Computed values

- antipolar orthorhombic (Pbca) Hf0.25Zr0.75O2 doped with 6.25 cat.% Si, zero stress, one Zr23Hf7Si2O64 special quasirandom structure (SQS): DFT-LDA (remark: not checked against measurements) shortest edge of the pseudocubic cell 4.961 Å, middle edge of the pseudocubic cell 5.017 Å, longest edge of the pseudocubic cell 5.163 Å
- (CH3)2NNH2 adsorbed on Ru(0001) precovered with 1.9 (MeCp) per nm², 1.59 nm² cell: rev-vdW-DF2 shortest bond from adsorbate N to surface Ru 2.21 Å, longest C-N bond length within the adsorbate 1.48 Å, N-N bond length within the adsorbate 1.48 Å
- In on Ru's site in amorphous Ru70Ta30, mean over sites: DFT (r2SCAN) (remark: a learned potential made the glass) Bader charge of In 0.26 e, Bader volume of In 15.6 Å³, magnetic moment of In 0 μB, distance from In to its nearest atom 2.65 Å
- hydroxylated anatase TiO2 (001) facet with 4.7 singly coordinated OH groups per nm², surface Ti atom (bonded to 5 O, and to O of the adsorbate; 1.6 Å below the adsorbate-free surface's top heavy atom; Ti-O 1.85 to 2.04 Å, Ti-adsorbate O 2.01 Å) beside the adsorbed product of the step OH* + MeSO3H → O3SMe* + H2O, adsorbed at a surface density of 0.78 × 10¹⁴ per cm²: r2SCAN ΔSCF on r2SCAN+rVV10 geometries (remark: its lab check passed, but had no case like this; the real surface's full reconstruction is left out; the product may have lower forms; less sure for a transition metal in a compound) core-level Ti 2p3/2 binding-energy shift (relative to the substrate's own line) 0.14 eV, initial-state part of the Ti 2p3/2 shift (relative to the substrate's own line) 0.07 eV, final-state (screening) part of the Ti 2p3/2 shift (relative to the substrate's own line) 0.07 eV
- the reaction CCHCH2CHC* + O* → CCHCHCHC* + OH* on Pt(111): RPBE//rev-vdW-DF2 activation barrier from the separately adsorbed reactants 1.35 eV
- polar Pca2₁ phase of ZrO2 with 6.25 cat.% Ca and compensating vacancies on 3.12% of O sites, (111) thin film under 0% epitaxial strain, equal biaxial, one Zr30Ca2O62 SQS supercell, single-domain, Cartesian 1 along the longest lattice vector of the polar cell, 3 along +P with fluorite as the zero of polarization: r2SCAN+rVV10 (remark: not checked against measurements; the polar phase is strongly distorted) piezoelectric constant e33 0.36 C/m², piezoelectric constant e31 1.08 C/m², piezoelectric constant e32 -0.93 C/m², piezoelectric constant e15 0.20 C/m², piezoelectric constant e24 0.86 C/m²
- Sb on Se's site in free-standing monolayer 1T-ZrSe2: dielectric-dependent range-separated hybrid r2SCAN (remark: such values missed their lab check) transition level above valence band (+2/+1) 0.62 eV, transition level below conduction band (+2/+1) 1.21 eV, transition level relative to the vacuum level (+2/+1) -5.88 eV, transition level above valence band (+1/0) 0.80 eV, transition level below conduction band (+1/0) 1.02 eV, transition level relative to the vacuum level (+1/0) -5.70 eV
- surface-hydroxylated α-Al2O3(1-102) with both non-bridging (4.1 nm⁻²) and bridging (4.1 nm⁻²) OH, gain peak (mostly the umbrella of CH3 bonded to Si) in the infrared difference spectrum (after less before, reacting groups only, field normal to the surface, 20 cm-1 line width) of the step O-H* + SiMe3(NMe2) → O-SiMe3* + HNMe2, cell area 1.2 nm²: r2SCAN+rVV10 (remark: such values missed their lab check in r2SCAN+rVV10; the product may have lower forms) harmonic wavenumber 1262 cm-1
- Cl on O's site in amorphous InGaZnO4 (cooled at 270 K/ps), at an O site originally bonded to Ga at 1.87 Å, Zn at 2.03 Å, Zn at 2.05 Å, In at 2.26 Å: DFT (r2SCAN) (remark: a learned potential made the glass; not checked against measurements; one site in one model; includes a lasting rearrangement of the glass) Fermi level, counted upwards from the conduction band minimum, at which the ion takes two electrons and parts into a neutral O vacancy and a distant ion (charge +1) 1.15 eV
- hydroxylated monoclinic HfO2(-111), with 2.3 terminal OH and 2.3 bridging OH per nm², Zn atom (bonded to 2 C, and to O and Hf of the surface) of intact adsorbed ZnMe2, coverage 0.76 per nm²: r2SCAN ΔSCF on r2SCAN+rVV10 geometries (remark: its lab check passed, but had no case like this; its calibration, in a metal, may not carry over) core-level Zn 2p3/2 binding energy (from the vacuum level of the adsorbate-free surface, calibrated to one measured line) 1026.79 eV
- HfO2 (polar orthorhombic, No. 29) doped with Al on 6.25% of cation sites and H on 3.12% of anion sites, σ = 0, one Hf30Al2O62H2 SQS supercell, coherent polarization reversal with polar/spacer layer exchange: HSE06 on r2SCAN+rVV10 geometries (remark: not checked against measurements; may be too low, as this method's own top may lie elsewhere; another path to the same state is lower) switching barrier 54.3 meV per formula unit
- monoclinic ZrO2, cobalt replacing zirconium (Co_Zr), charge 0, spin 5/2, about C1 symmetry, nucleus: Co with 6 O at 1.84 to 2.15 Å, part of the defect and with the most spin: hybrid DFT (HSE06) (remark: transition-metal guests' couplings missed their lab check; the orbital term is left out, and may be large) isotropic ⁵⁹Co hyperfine coupling a -131 MHz, axial ⁵⁹Co hyperfine coupling b (A∥ = a + 2b) 36.1 MHz
- gallium zinc oxide (amorphous, 5 Ga per 1 Zn), O atom (bonded to 3 Ga; 2.45 Å from the defect) at an O vacancy (charge +2; the missing O was bonded to 3 Ga; nearest metals Ga at 1.8 Å, Ga at 1.9 Å, Ga at 2.6 Å, Ga at 3.2 Å and Ga at 3.3 Å): LAK on r2SCAN geometries (remark: such values missed their lab check; a learned potential made the glass; includes a lasting rearrangement of the glass) quadrupole coupling C_Q of ¹⁷O 6.27 MHz
- clean InP (110), reaction CBr4(g) → CBr3* + Br* (dissociative adsorption; CBr3 goes to the P atom and Br to the In atom) at two bonded surface atoms (bare In and bare P), 1.47 nm² surface cell: r2SCAN+rVV10 zero-point correction to the adsorption energy before reaction 0.00 eV, zero-point correction to the reaction energy (from the separated reactants to the product) 0.01 eV
- an O vacancy near the interface of amorphous HfO2 on amorphous SiO2 (model 2), 1.8 Å into the amorphous HfO2 from interface 1, total charge 0, reaction: among the atoms of the O vacancy + H2, a step that breaks Hf-O, Hf-O, Hf-H, Hf-H, Hf-O and Hf-O and forms Hf-H, Hf-H, Hf-O and Hf-H: DFT (r2SCAN) (remark: one path at one site in one model; not checked against measurements) reaction energy (final less initial state) -0.75 eV
- CHNH2(ads) on Mo5Si3(110) with Si termination: optB88-vdW//rev-vdW-DF2 (remark: the same calculation in rev-vdW-DF2 missed its lab check) formation energy (against CH4(g), NH3(g) and H2(g)) 0.78 eV